Calculated properties

formula; space group; system; theory; theoretical energy gap [eV]; experiment
WAg12; Im-3; -; optB88-vdW; 0.0; -
MnCo2Al2Ga2; F222; -; PBEsol+DMFT; 0.0; -
L12 CrPd3; Pm-3m; -; r²SCAN+rVV10; 0.0; -
Hf3Zr6Ti3Fe2Se4; P31m; -; HSE12+SOC; 0.0; -
RuNiCuAl; P4mm; -; r²SCAN+rVV10; 0.0; -
MgZn3S2Se2; Pmm2; -; HSE; 2.9; -
L21 MnPd2In; -; (001) biaxial strain, ε = +1%; HSE; 0.0; -
Hf3TiS8; -; 2D form, -1.5% equibiaxial in-plane strain; HSE; 1.4; -
MoPtCo; Cmmm; -; HSE; 0.0; -
LaCoH5; Immm; -; TASK; 0.0; -
FeMn2S4; C2/m; -; GGA-PBEsol; 0.0; -
rutile MoO2; P4_2/mnm; +1.5% (110) biaxial strain, out-of-plane dimension fixed; HSE; 0.0; -
Mg4Ag3; I4/mmm; -; AM05; 0.0; -
Sc2S2Te; Immm; +1.5% biaxial strain in the (001) plane; HSE; 1.7; -
Ti2Fe2Rh2SiAl; P-4m2; -; BEEF-vdW; 0.0; -
AlBN2; P-4m2; -1.5% biaxial strain in the (110) plane; GLLB-SC; 4.8; -
Rh5Pd; P-3m1; -; HSE; 0.0; -
W3CrO12; I4mm; -; EV93; 0.0; -
Rb2O8IBr; I-4m2; under 2.5 GPa; HSE; 4.7; -
KHfS2; R-3m; -; GGA-PBEsol; 0.0; -
kyanite (Al2SiO5); -; -2.4% [100] uniaxial strain, lateral dimensions fixed; PBE0@PBE; 8.7; unstrained Al2SiO5 (kyanite, P-1): band gap = 9.4 eV (300 K, normal-incidence specular reflectance)
C2H8FN4O4P; Cc; -2.4% strain applied along the [001] axis; DD-r²SCANH; 9.3; -
Ge; Im-3m; -; HSE; 0.0; -
alpha-KrF2; I4/mmm; -; DD-r²SCANH; 8.4; -